Computed values

Sc2Se2Te (Immm, no. 71), antimony-for-tellurium substitution (Sb_Te), substitution level 1/9 by HISS => calculated largest spacing between adjacent energy levels near the Fermi level 1.099 eV, calculated HOMO-LUMO gap 1.099 eV, total spin magnetic moment of the cell 1 μ_B, maximum atom-resolved spin moment 0.462 μ_B
Zr3Au3Cu2 (P-62m), (10-10) surface, 17.8 Å film by HSE => WF 4.35 eV
In7P2As4Sb (P1, no. 1), neutral vacancy on the arsenic sublattice (V_As) (site 3 of 4), 42 atoms per supercell by HSE => calculated HOMO-LUMO gap 0.000 eV
CsVS2O8 (P-3, no. 147), neutral interstitial lithium atom (Li_i), 36 atoms per supercell by vdW-DF-cx => calculated largest spacing between adjacent energy levels near the Fermi level 2.513 eV, calculated HOMO-LUMO gap 0.000 eV
CoNiAl6 (R3m, no. 160), (11-20)-oriented surface, 6.9 Å slab by BEEF-vdW => WF 4.34 eV
Mo2Re2S5Te3 (Pm, no. 6) by r2SCAN+D3(BJ) => enthalpy of formation -0.50 eV/atom
Sn2Sb2Se5 (P-3m1, no. 164), arsenic-for-antimony substitution (As_Sb), substitution level 1/8 by HSE => calculated largest spacing between adjacent energy levels near the Fermi level 0.494 eV, calculated HOMO-LUMO gap 0.494 eV
Ru2PtAl3, (101) film, about 11 Å thick ({310} on the underlying cubic axes) by r²SCAN => WF 3.89 eV
Cd2Zn4S2TeSe3 (C2, no. 5) by GGA-PBEsol => CdZn2STe2–CdZn2SSe2 mixing energy (C222 endmembers as reference) 7.958 meV atom⁻¹
GeSi13C2 (Cm, no. 8), neutral vacancy on the silicon sublattice (V_Si) (site 8 of 10), 32 atoms per supercell by GFN1-xTB (tight binding) => electronic density of states near the Fermi level (within about 0.4 eV) 0.307 states/eV per atom
ScPtGaAl (Cmc21), (110) surface, 11.5 Å film by GGA-PBEsol => surface energy γ 1.95 J/m²
NiGe2 (Fm-3m) by GGA-PBEsol => bulk modulus B0 126 GPa
In8Te3Se3S2 (Pm, no. 6), neutral sulfur-on-indium antisite (S_In) (site 8 of 8), 32-site supercell, all Δμ = 0 relative to the elemental phases by HSE06+D3(BJ) (remark: doubtful: it includes the strain energy of another functional's geometry) => defect formation enthalpy ΔHf 1.85 eV
ScCu2Si (Cmcm, no. 63), neutral silicon-on-copper antisite (Si_Cu), 32 atoms per supercell by r²SCAN => electronic density of states near the Fermi level (within about 0.4 eV) 0.310 states/eV per atom
Cd4S3Te (Pm, no. 6), indium-for-cadmium substitution (In_Cd) (site 2 of 4), substitution level 1/16 by HSE => calculated largest spacing between adjacent energy levels near the Fermi level 0.918 eV, calculated HOMO-LUMO gap 0.000 eV
NbAgIn2 (P4/mmm, no. 123), magnesium-for-silver substitution (Mg_Ag), substitution level 1/8 by r2SCAN+D3(BJ)-ATM => electronic density of states near the Fermi level (within about 0.4 eV) 0.348 states/eV per atom
TiPdIn (P63/mmc), (10-10) surface, 8.0 Å film by r²SCAN (remark: doubtful) => electronic density of states near the Fermi level (within about 0.2 eV) 1.050 states/eV per atom
Co5Ge3 (P6_3/mcm, no. 193) by PET-OMat-S (machine-learned potential) (remark: without LO-TO splitting) => top zone-centre optical mode 344 cm⁻¹
Sc5Bi4Te (I4/m, no. 87), neutral vacancy on the bismuth sublattice (V_Bi), 30 atoms per supercell by r²SCAN => mean radial displacement of the defect's first coordination shell (positive outward) 0.044 angstrom, largest displacement of a host atom 0.059 angstrom
MgBe2Zn2S5 (R3m), Al substituting for Zn (site 2 of 2), 1 in 6 by r²SCAN (remark: doubtful) => total spin magnetic moment of the cell 0.000 μ_B, maximum atom-resolved spin moment 0.000 μ_B
Fe7B3 (P63mc) by HSEsol => electronic density of states near the Fermi level (within about 0.4 eV) 0.265 states/eV per atom, spin polarization P close to the Fermi level -35.92 %, maximum atom-resolved spin moment 2.830 μ_B
BaAsF (Cmcm), (100) surface, 8.9 Å film by HSE (remark: doubtful: it includes the strain energy of another functional's geometry) => surface energy γ 0.66 J/m²
Ti2W4CN5 (P3m1), neutral W vacancy (site 3 of 4), 48-atom cell, from the pure elements by GGA-PBEsol => defect formation enthalpy ΔHf 0.27 eV
Pt4NiCu5, thin film exposing the (100) face, ~13 Å thick, indexed on the ordered crystal's axes, outermost Cu replaced by Ru by r²SCAN => net spin moment 0.43 μB/atom